First-principles data

formula	case	method	remark	O 1s core-level binding energy (CLBE, from the surface's pre-adsorption vacuum level, aligned to one measured peak) [eV]	ΔE_B(O 1s) relative to the substrate line [eV]
hydroxylated monoclinic HfO2(-111), with 2.3 terminal OH and 2.3 bridging OH per nm²	surface O atom (bonded to H and Hf, and to Si of the adsorbate; donating an H bond to O; 0.1 Å below the adsorbate-free surface's top heavy atom) beside intact adsorbed SiBr4, coverage 0.76 per nm²	PBEsol ΔSCF on r²SCAN+rVV10 geometries	its lab check passed, but had no case like this; partly dissociated, with a bond stretched by over 18%; at best metastable, as a reacted form is lower	537.09	1.74